1. ScCoP [Pnma], neutral interstitial H atom, 24-atom host supercell: HSE06 hybrid DFT density of states within about 0.4 eV of the Fermi energy 0.431 states/eV per atom
2. TbAl2 [Fd-3m], Y substituting for Tb, 1 in 8: r2SCAN meta-GGA density of states within about 0.4 eV of the Fermi energy 1.474 states/eV per atom, degree of spin polarisation around EF -72.02 %, total magnetic moment per cell 45.01 Bohr magnetons, max. atomic spin moment ms 6.247 Bohr magnetons
3. La2Ir3Ni [R-3m]: SevenNet-l3i5 (machine-learned potential) formation energy per atom -0.6 eV/atom
4. SrMg2Y(110) [P4/mmm], d_slab = 13.9 Å: HSE06 hybrid DFT calculated energy band gap 0.0 eV
5. Ba2Sr4Bi3O2(101) [I4/mmm], d_slab = 9.9 Å: HSE06 hybrid DFT density of states within about 0.2 eV of the Fermi energy 0.614 states/eV per atom
6. Hf2PtS6 [C2/m]: rev-vdW-DF2 harmonic mean of the directional hole effective masses 0.573 m0
7. Pd2TeSe2S [P21], (100) surface, 18.3 Å film: MS-PBEl work function 4.3 eV
8. TaTi15N8 [Imm2]: r2SCAN meta-GGA density of states within about 0.4 eV of the Fermi energy 0.459 states/eV per atom
9. Ca3CoRhO6 [R-3c], neutral Ca-on-Co antisite, 44-atom cell, from the pure elements: GGA-PBEsol (remark: doubtful: the run may have ended in a false, metastable or unconverged electronic or spin state) energy of formation -4.4 eV
10. La6PdPt3Ge4 [C2]: PET-MAD-S 1.6 (machine-learned potential) bulk modulus K 59 GPa
11. CaBSi [P-6m2]: HSE06 hybrid DFT density of states within about 0.4 eV of the Fermi energy 0.257 states/eV per atom
12. Ga3Al3PAs5 [Pm], neutral As monovacancy (site 5 of 5), 24 atoms per supercell, pure elements as reference: r2SCAN meta-GGA energy of formation 3.8 eV